Crystal & System & Method & Remark & Result \\
\hline
α-quartz SiO$_2$(0001) with a surface F density of 9.7 nm⁻² & etch step (*O)2SiF2 + HF(g) + NH3(g) → (*O)SiF3 + *OH + NH3(g) (HF breaking the Si-O back bond, with NH3 as the proton's relay), 1.44 nm² surface cell & r2SCAN+rVV10 & the saddle covers only a later part of the step & zero-point correction to the activation barrier (from the start of the path) -0.13 eV; ZPE(TS) − ZPE(separated reactants) 0.14 eV \\
bare Ge(001)-2×1 surface & reaction H2S(g) → SH* + H* (dissociative adsorption) at neighbouring atoms of two dimers in one row (bare Ge and bare Ge), 2.56 nm² surface cell & r2SCAN+rVV10 & - & ZPE correction to the activation barrier, relative to the adsorbed state -0.10 eV; ΔZPE of the transition state relative to the separated reactants -0.02 eV; zero-point energy correction to the adsorption energy before reaction 0.08 eV; zero-point energy correction to the reaction energy from the separated reactants to the product 0.04 eV \\
hydrogen-terminated silicon (110) with one Si-H bond per top-layer atom & etch step (*Si)Si(OH)3 + H2O(g) → *SiH + Si(OH)4(g) (H2O breaking the last Si-Si back bond; once the site has reacted with 2 H2O), 1.25 nm² surface cell & r2SCAN+rVV10 & - & zero-point energy correction to the barrier relative to the adsorbed reactant 0.01 eV; ZPE(TS) − ZPE(separated reactants) 0.12 eV; ZPE correction to the reactant adsorption energy 0.11 eV \\
β-Si3N4(0001) with 6.0 NH2 and 6.0 NH per nm² & reaction B-N-H* + Ti(NMe2)4 → B-N-Ti(NMe2)3* + HNMe2 (next cycle's ligand exchange; following N-H* + BCl3 → N-BCl2* + HCl and then N-BCl2* + NH3 → N-BCl(NH2)* + HCl and then N-BCl(NH2)* + NH3 → N-B(NH2)2* + HCl; the grafted B is bonded to one NH of the surface), 1.50 nm² cell & r2SCAN+rVV10 & - & ZPE correction to the activation energy relative to the adsorbed state -0.11 eV; zero-point energy of the transition state relative to that of the isolated reactants -0.09 eV; zero-point energy correction to the adsorption energy before reaction 0.03 eV; change in zero-point energy from isolated reactants to isolated products 0.00 eV \\
H-terminated Ge(001)-(2×1) & reaction SnH4(g) + H* → SnH3* + H2(g) (exchange with a surface group; the two bonds swap partners) at a surface Sn atom next to Ge, 2.56 nm² surface cell & r2SCAN+rVV10 & - & ZPE correction to the activation barrier, relative to the adsorbed state 0.01 eV; ΔZPE of the transition state relative to the separated reactants 0.04 eV; zero-point energy correction to the adsorption energy before reaction 0.03 eV; zero-point vibrational energy (ZPVE) correction to the reaction energy between separated reactants and separated products -0.05 eV \\
bare Co(0001) & etch step SF6(g) → F (on 3 Co) + SF5 (on 2 Co), where the SF5 is held only through its F, with no bond from its S to the surface (SF6 breaking its S-F bond), 0.84 nm² cell & r2SCAN+rVV10 & - & ZPE correction to the activation energy from the adsorbed state -0.13 eV; zero-point correction to the apparent activation barrier, measured from the separated reactants -0.13 eV; zero-point correction to the adsorption energy before reaction 0 eV; zero-point energy correction to the reaction energy, from separated reactants to product -0.16 eV \\
hydroxylated α-Al2O3(0001), with 5.1 terminal OH and 5.1 bridging OH per nm² & reaction O-H* + MgCp2 → O-Mg(C5H5)* + CpH (first ligand exchange), 1.37 nm² cell & r2SCAN+rVV10 & other bonds change too & ZPE correction to the activation energy relative to the adsorbed state -0.13 eV; zero-point energy of the transition state relative to that of the isolated reactants -0.16 eV; change in zero-point energy from isolated reactants to isolated products -0.07 eV \\
surface-fluorinated monoclinic HfO$_2$($\bar{1}$11) (F coverage: 18.3 atoms/nm²) & ligand transfer F* + SiFCl3 → Cl* + SiF2Cl2, which hands Cl to a top Hf atom (originally bonded to 5 F and 3 O), 1.31 nm² surface cell & r2SCAN+rVV10 & the starting site has a lower form; the surface is metastable, as it has a lower form & ZPE correction to the activation energy from the adsorbed state 0.01 eV; zero-point correction to the apparent activation barrier, measured from the separated reactants 0.02 eV; zero-point correction to the adsorption energy before reaction 0.02 eV \\
clean (10$\bar{1}$0) surface of AlN & reaction N2H4 → NHNH2* + H* (dissociative adsorption), 0.93 nm² surface cell & r2SCAN+rVV10 & - & ZPE correction to the activation barrier, relative to the adsorbed state -0.11 eV; ΔZPE of the transition state relative to the separated reactants -0.04 eV; zero-point energy correction to the adsorption energy before reaction 0.07 eV; zero-point energy correction to the reaction energy from the separated reactants to the product 0.05 eV \\
hydroxylated anatase TiO$_2$(001) with 4.7×10¹⁴ cm⁻² terminal OH groups & reaction O-H* + O-TiBr3* → (O)2TiBr2* + HBr (later ligand exchange; following O-H* + TiBr4 → O-TiBr3* + HBr; the grafted Ti is bonded to one O and one OH of the surface), 1.28 nm² surface cell & r2SCAN+rVV10 & - & ΔE$_{ZPE}$ of activation -0.10 eV; zero-point vibrational energy (ZPVE) correction to the reaction energy for forming the separated products -0.15 eV \\